Ba4Ti3GeO12 (Amm2, No. 38) (spin-unpolarized) was studied in r²SCAN+rVV10, where its density equals 6.32 g/cm³ and its cohesive energy equals 6.32 eV/atom.
Cs2Se2O5 (C2/c, No. 15) was studied in DFT-r2SCAN, where its volume equals 23.1 Å³/atom.